| Compound | System | Method | Remark | Result |
|---|---|---|---|---|
| monoclinic HfO₂ | Cu interstitial complexed with a Ca-on-Hf substitution, charge +2, spin 1/2, about C1 symmetry, nucleus: Cu with 4 O at 1.80 to 1.83 Å, 1 Ca at 2.56 Å and 1 Hf at 2.60 Å, part of the defect, 3.86 Å from the atom with the most spin | DD-PBE0 on HSE06 geometries | not checked against measurements | ⁶³Cu NQCC (eQV_zz/h) 64.5 MHz |
| ZnO | Ga-on-Zn substitution complexed with a Cu-on-Zn substitution, charge +1, spin 1/2, about C1 symmetry, nucleus: Cu with 4 O at 1.91 to 2.20 Å, part of the defect and with the most spin | HSE06 | not checked against measurements | ⁶³Cu NQCC (eQV_zz/h) 124 MHz; η_EFG 0.48 |
| Ge | substitutional Cu atom, at the measured lattice, charge -1, spin 1, about C3v symmetry, nucleus: Cu with 4 Ge at 2.31 to 2.35 Å, part of the defect and with the most spin | PBEsol on HSE06 geometries | not checked against measurements; the ground state is unsure; probably depends on the cell's size; sensitive to the k-mesh; rough, as it's sensitive to the k-mesh | ⁶³Cu NQCC (eQV_zz/h) 18.5 MHz |